pristine Mo(110), ordered monolayer of the phosphonic acid C11H23O3P (R-PO(OH)2 → RPO3H* + ½ H2, R = undec-10-enyl), packing density 4.09 molecules/nm², 2 per supercell by rev-vdW-DF2 => number of gauche defects in the tails 0 per cell, average number of bonds anchoring the adsorbate to the surface 3 per molecule, average length of the bonds between the molecule's oxygen and surface molybdenum 2.28 Å
CoOCl2 → CoCl2 + O (gas phase) by B2GP-PLYP-D3(BJ)//ωB97X-D3(BJ) (remark: not checked against measurements) => energy required to break the bond at T = 0 K 1.03 eV
Si30B8O72 glass (a borosilicate with cation ratio B:Si = 4:15), reaction B-O + NH3 → B-NH2 + H-O of one molecule with one B-O bond, arithmetic mean across 3 typical bonds by rev-vdW-DF2 on r2SCAN+rVV10 geometries (remark: the same calculation in r2SCAN+rVV10 missed its lab check on reaction energies; the glass is a bond-switching model) => net reaction energy E_rxn (reference: molecule in vacuum and empty glass matrix, negative values favorable) 0.23 eV
the aqueous cleavage of the Si-O bond of Si(OH)2-O in the ring Si(OH)2O(Si(OH)2O)3 (a cluster model of SiO2) by H3PO4, 3 further explicit waters, etchant at 1 mol/L, associative path by r2SCAN-D4/SMD//B3LYP-D4 (remark: this method missed its lab check) => free energy of activation ΔG_act (25 °C, max. rise from reactants or any prior minimum) 68.9 kJ mol⁻¹, log10 of the pseudo-first-order Eyring rate constant per bond in s⁻¹ at 25 °C and 1 mol/L etchant 0.7
Ni-terminated CsCl-type NiAl(100) with a flat, clean surface, primitive surface cell by LAK + Boltzmann transport (remark: the same calculation in r2SCAN missed its lab check on pure metals) => drift-momentum loss fraction 1 − p on electron scattering (specular = 0) 0.097, dρ/d(1/t) per surface in the thick-film limit 1.09 μΩ cm nm, complement of the specularity parameter, 1 - p, before structural relaxation (0 for specular scattering) 0.137, (ρ_film − ρ0)·t/2 for a thick film with two identical, totally diffuse surfaces 11.29 μΩ cm nm
clean p(2×2)-reconstructed Si0.5Ge0.5(100) surface with asymmetric dimers, surface Si atom (bonded to Si and 2 Ge; 0.9 Å below the surface's top heavy atom; one of 2 alike) by r2SCAN+rVV10 (remark: one random arrangement of the alloy) => internuclear distance of the silicon-silicon bond 2.32 Å, minimum Si–Ge bond length 2.36 Å, maximum Si–Ge bond length 2.45 Å
aqueous cleavage of the Sn-O bond of Sn(OH)3-OZn(OH)(H2O)2 (a cluster model of an oxide of In, Ga, Zn or Sn, such as IGZO or ITO) by OH⁻, 3 more waters included explicitly, 1 mol dm⁻³ etchant, proceeds by hydrolysis by r2SCAN-D4/SMD//B3LYP-D4 (remark: this method missed its lab check; the change with temperature is unreliable; the metal has fewer neighbors than in many solids, so may react far more easily than its film; the metal may hold too few waters; ωB97M-V's barriers on metals are below measured ones; forms with a further bridge, which can be much lower, were left out) => log10 of the pseudo-first-order Eyring rate constant per bond in s⁻¹ at 80 °C and 1 mol/L etchant 4.6
bare InP(110), reaction PH2C(CH3)3(g) → PHC(CH3)3* + H* (dissociative adsorption; PHC(CH3)3 goes to the In atom and H to the P atom) at two top atoms that surface each other across a trough (bare In and bare P), 1.47 nm² surface cell by r2SCAN+rVV10 (remark: its k-points omit Γ, so the gap may be too wide) => highest occupied level of the slab relative to the vacuum level before the reaction -5.61 eV, E_LUMO of the slab vs. vacuum (before the step) -3.66 eV
amorphous Al2O3 with 7.2 OH/nm², tricarbonyl(cycloheptatriene)molybdenum adsorbed on a full inhibitor layer of aniline (bound by aniline + OH* → C6H6N* + H2O; 4.5 per nm²), less one molecule per cell,, A = 1.11 nm², P = 10 Pa by transition-state theory on ωB97M-V//r2SCAN+rVV10 (remark: not checked against measurements; one patch of a glass that a learned potential made; the slab has a lower form; with estimated vibrations) => log10 of the equilibrium fractional coverage of the molecular (non-dissociated) precursor state at 250 °C, ignoring its reactions -7.3
(31-42) twin in TaN (WC prototype) by r²SCAN (remark: a lower structure may exist) => largest interstitial site radius, taken to the nearest atomic centre rather than the atom's surface 2.12 Å
wurtzite GaN with Gd on 41.7% of the cation sites, stress-free, one quasi-random Ga28Gd20N48 cell by r2SCAN+rVV10 (remark: not checked against measurements) => c-axis longitudinal speed of sound under open-circuit conditions 5.55 km/s
H–Si(100)(2×1) with one Si–H bond per dimer atom, band of the antisymmetric C-H stretch of CH3 bonded to C (6 modes per cell) at the reacting site after the step Si-H* + Hf(NEtMe)4 → Si-Hf(NEtMe)3* + HNEtMe, 1.2 nm² supercell by r2SCAN+rVV10 (remark: not checked against measurements; this method's intensities are noisy on Si and Ge, and weak ones by twofold or more; the product may have lower forms) => absolute IR intensity A per cell (E-field perpendicular to the surface) 30 km/mol
Al2O3 film on the As-terminated In0.5Ga0.5As(001) substrate, mean line of the regular As atoms inside the In0.5Ga0.5As in a stack by HSE06 ΔSCF (remark: one small model of the interface; the alloy is an ordered stand-in) => As 3d binding energy relative to gas-phase AsH3 (solid referenced to the In0.5Ga0.5As valence band maximum, gas to the vacuum level) -8.48 eV
thermal ALD of Mo3Si on Si-terminated Mo3Si(110) from Mo((CH3)3CN)2(N(CH3)2)2, then Si2Cl6, then H2, doses: 10 Pa for 2 s then 100 Pa for 10 s then 100 Pa for 10 s, with 5 s purges by a mean-field microkinetic model on r2SCAN+rVV10//rev-vdW-DF2 (worse than guessing on published processes) (remark: this model missed its lab check; growth from the precursor alone may be false; the model has no sink for the precursor's carbon, so any that stays limits growth; saturation is unsure, as dense layers rebuild the surface; unlimited, CVD-like growth from an endless supply of gas, off the film's composition, with solid C favoured; the precursor alone deposits more if its residues can form a compound) => net Mo loading per cycle at T = 400 °C 4.3 atoms/nm², net Si loading per cycle at T = 400 °C 8.5 atoms/nm²
substitutional chlorine impurity (Cl_O) in an amorphous oxide of In and Zn in the atomic ratio 1:1, where the host O had bonds of 1.97 Å to Zn and 2.17, 2.17 and 2.22 Å to In, Fermi level at the bottom of the conduction band, with respect to 1/2 Cl2 and 1/2 O2 by HSE06 (remark: a learned potential made the glass; not checked against measurements; one site in one model) => E^f (q = +1) 1.30 eV
Rh(CH2CHCH2)3 + BCl3 → Rh(CH2CHCH2)2Cl + BCl2CH2CHCH2 (gas-phase ligand exchange) by ωB97M-V//ωB97X-D3(BJ) (remark: not checked against measurements) => reaction enthalpy ΔHr (298 K) 17.3 kJ mol⁻¹, ΔG of reaction at 100 °C and 1 bar -1.8 kJ mol⁻¹, ΔG of reaction at 200 °C and 1 bar -5.8 kJ mol⁻¹, ΔG of reaction at 300 °C and 1 bar -9.5 kJ mol⁻¹, ΔG of reaction at 400 °C and 1 bar -13.0 kJ mol⁻¹